Calculated properties

compound & space group & theory & remark & result \\
\hline
InGa2P2Sb & I-4m2 & r²SCAN & without LO-TO splitting & top zone-centre optical mode 338 cm⁻¹ \\
SiC & P6$_3$/mmc & LDA (VWN) & doubtful: it includes the strain energy of another functional's geometry & energy difference ΔE with respect to the P3m1 phase 490.1 meV atom⁻¹ \\